Crystal & Symmetry & Functional & Remark & Energy of mixing from BaTiO3 and BaTiS3 in the Pm-3m structure [meV/atom] \\
\hline
BaTiSO$_{2}$ & P4/mmm & PBEsol & doubtful: the cell and its end members may not have kept one structure & 239.5 \\